crystal, system, method, remark, result
"free-standing HfO₂ slab (parent phase: polar orthorhombic Pca21, orientation: (101), cation layers: 8)", "polar axis c, at -1.5% biaxial strain, with 1 × (OH⁻ added on the positive face and H⁺ added on the negative face) per 35 Å² cell", HSE06 on r2SCAN+rVV10 geometries, not checked against measurements, "surface energy per unit area (mean of both faces, relative to the equally strained crystal and free H2O at 0 K) 1.20 J m-2; energy relative to the bulk monoclinic (P21/c) phase without strain and free H2O at 0 K 424.4 meV per cation; ΔE_bulk of the parent crystal at the same strain vs. the strain-free m-phase (P21/c) 95.0 meV per cation"
"substrate-free Hf₀.₅Zr₀.₅O₂ film 6 cation layers thick, cut parallel to the (100) plane of the antipolar Pbca crystal", "indexed on a 10.0 × 5.2 × 5.1 Å cell, Hf and Zr in alternate planes, 1×2 cell, bare", LDA on r2SCAN+rVV10 geometries, not checked against measurements, surface energy per unit area (mean of both faces) 2.05 J m-2; energy with respect to the bulk monoclinic (P21/c) phase 592.5 meV per cation; ΔE_bulk of the parent phase relative to the m-phase (P21/c) 26.8 meV per cation; absolute electrostatic potential energy difference between the vacuum regions on either side of the slab 0.00 eV
"free-standing ZrO₂ slab (parent phase: polar orthorhombic Pca21, orientation: (001), cation layers: 6)", "polar axis c, with 1 × (O replaced by N on the positive face and O replaced by F on the negative face) per 27 Å² cell", PBEsol on r2SCAN+rVV10 geometries, not checked against measurements, "surface energy per unit area (mean of both faces, relative to the crystal and free HF and NH3 and H2O at 0 K) 2.00 J m-2; energy relative to the bulk monoclinic (P21/c) phase and free HF and NH3 and H2O at 0 K 608.0 meV per cation; ΔE_bulk of the parent phase relative to the m-phase (P21/c) 52.3 meV per cation; vacuum level (VL) offset of the +P face with respect to the −P face 0.41 eV"